Computed values

Calculations on Pt₃Co₂Ru₂Ge₂Si₂ [P3m1, trigonal] with DFT-PBEsol yield a density of electronic states g(E) within roughly 0.4 eV on either side of the Fermi level of 0.787 states/eV per atom, a spin polarisation of the electronic states near the Fermi level of -27.96 % and a highest spin magnetic moment among all atomic sites of 1.363 μB.
Calculations on the (110) surface of BC8 tin (11.2 Å film, hydrogen-capped) with DFT-PBEsol yield a nucleus-to-nucleus film thickness excluding hydrogen atoms of 10.77 Å and a closest contact distance among atoms other than hydrogen of 2.790 Å.
With vdW-DF-C09, we obtain for I_Se in ordered PtSSe₀.₅Te₀.₅ [Pm, monoclinic] (1 in 4) a density of electronic states g(E) within roughly 0.4 eV on either side of the Fermi level of 0.321 states/eV per atom.
Calculations on WGe₂ (tungsten digermanide) [I4/mmm, tetragonal] with DFT-PBE yield a density of electronic states g(E) within roughly 0.2 eV on either side of the Fermi level of 0.299 states/eV per atom and a Fermi velocity averaged over the Fermi surface of 4.578 10⁵ m/s.
Calculations on ordered InP₀.₈Sb₀.₂ [R3m, rhombohedral] with DFT-PBEsol (remark: without LO-TO splitting) yield a top zone-centre optical mode of 320 1/cm.
With DFT-r2SCAN, we obtain for the (001) surface of rock-salt titanium carbide [Fm3̄m, cubic] (17.2 Å film) a surface energy γ of 1.8 J/m². As measured, TiC (Fm-3m) has a mean surface energy of 1.19 J/m² (polycrystal).
With HSE06+D3(BJ), we obtain for GeTiO₄ [Pmmm, orthorhombic] a theoretical band gap Eg of 3.1 eV.
With rev-vdW-DF2, we obtain for a sheet of WMoTe4 [Pmma] (3 layers) a cleavage energy of 0.4 J/m².
Calculations on ordered Ga₀.₂Al₀.₈P₀.₂As₀.₈ [R3m, rhombohedral] with r2SCANh+D4 yield a theoretical largest spacing between adjacent energy levels near the Fermi level of 2.102 eV and a theoretical HOMO-LUMO energy gap ΔEHL of 2.102 eV.
Calculations on the (001) surface of Pd₃Ir₂ [Immm, orthorhombic] (13.6 Å film) with DFT-PBE yield an E_vac − EF of 4.7 eV.
With DFT (LDA), we obtain for ordered Mg₀.₅Cd₀.₅S₀.₅Se₀.₅ [P3m1, trigonal] (remark: doubtful: it includes the strain energy of another functional's geometry) an E_form of -1.0 eV atom⁻¹.
With HSEsol, we obtain for a free-standing 2D crystal of GeAsSe [Pnna, orthorhombic] (1 layer) a theoretical band gap Eg of 2.8 eV.
Calculations on Hf substituting for Ta (next to 3 S and 4 Se) in PdTa2S4Se2 [Cm] (25% Hf) with optB88-vdW (remark: doubtful) yield a density of electronic states g(E) within roughly 0.4 eV on either side of the Fermi level of 0.229 states/eV per atom.
Calculations on the (100) surface of rutile-type zirconia [P4₂/mnm, tetragonal] (9.8 Å film) with DFT-PBE yield a theoretical band gap Eg of 3.9 eV. In experiments on bulk ZrO2 (phase not stated), the band gap is 5.8 eV (indirect).
With DFT-PBEsol, we obtain for the (11-20) surface of TiNiSi4 [R-3m] (3.6 Å film) an E_vac − EF of 4.3 eV.
With DFT-r2SCAN, we obtain for neutral Mn_Co in Ni₆CoMn [P4/mmm, tetragonal] (32-atom cell) a density of electronic states g(E) within roughly 0.4 eV on either side of the Fermi level of 0.725 states/eV per atom, a spin polarisation of the electronic states near the Fermi level of -56.88 %, a total spin magnetic moment of the cell of 41.68 μB and a highest spin magnetic moment among all atomic sites of 3.615 μB.
With PBE+D3(BJ), we obtain for a free-standing 2D crystal of VTiP₂S₆ [C2, monoclinic] (2 layers) (remark: doubtful) a density of electronic states g(E) within roughly 0.2 eV on either side of the Fermi level of 0.289 states/eV per atom, a spin polarisation of the electronic states near the Fermi level of -99.59 % and a highest spin magnetic moment among all atomic sites of 1.901 μB.
Calculations on PbSi4C5 [R3m] with PET-OMat-S (machine-learned potential) yield an E_form of 0.3 eV atom⁻¹.
Calculations on HFeSe₂ [Pnma, orthorhombic] with SevenNet-0 (machine-learned potential) yield an atomic volume of 16 Å³ per atom.
Calculations on neutral V_N (next to 2 B) in ordered Ga₀.₅Al₀.₅BN₂ [Amm2, orthorhombic] (32-atom cell) with DFT-PBEsol yield a total spin magnetic moment of the cell of 1 μB and a highest spin magnetic moment among all atomic sites of 0.079 μB.
With DFT-PBEsol, we obtain for the (010) surface of ordered Hf₀.₅Ti₀.₅Si [P2₁/m, monoclinic] (5.5 Å film) an average nearest-neighbour interatomic distance of 2.478 Å, a z_max − z_min of the slab's atomic positions of 3.924 Å and a separation of the closest pair of atoms of 2.376 Å.
With TPSS, we obtain for the (010) surface of Y2HfGeO7 [Cm] (13.9 Å film) a CBM depth below vacuum of 1.7 eV.
Calculations on AlYLiSi₂ [Imm2, orthorhombic] with RPBE yield a density of electronic states g(E) within roughly 0.4 eV on either side of the Fermi level of 0.465 states/eV per atom.
With HSE06@PBE, we obtain for Na₆S₅O [P31m, trigonal] a theoretical largest spacing between adjacent energy levels near the Fermi level of 2.134 eV and a theoretical HOMO-LUMO energy gap ΔEHL of 2.134 eV.